First-principles data

DFT (LDA) run on MoSSe (#187), under biaxial strain of +2% in the (0001) plane finished: lowest optical phonon at the zone centre (negative if imaginary) = 30.85 cm⁻¹
PET-MAD-S 1.6+D3(BJ) (machine-learned potential) run on cinnabar (mercury sulfide), -2.25% (10-10) biaxial strain, out-of-plane dimension fixed finished: lowest optical phonon at the zone centre (negative if imaginary) = 40.97 cm⁻¹
SevenNet-0+D3(BJ) (machine-learned potential) run on GaAlAsSb (Pmm2), -3% biaxial strain in the (001) plane finished: lowest optical phonon at the zone centre (negative if imaginary) = 74.45 cm⁻¹
SevenNet-0 (machine-learned potential) run on CdZnS2 (P3m1) finished: lowest optical phonon at the zone centre (negative if imaginary) = 58.77 cm⁻¹